{"compound": "Ag4 In4 Sn1 Te16 Zn7", "space_group": "I-4", "method": "HSEsol", "magnetic moment per atom [μB/atom]": 0.00}
{"compound": "Ga5 In3 O12", "space_group": "Cm", "method": "r2SCAN", "magnetic moment per atom [μB/atom]": 0.00}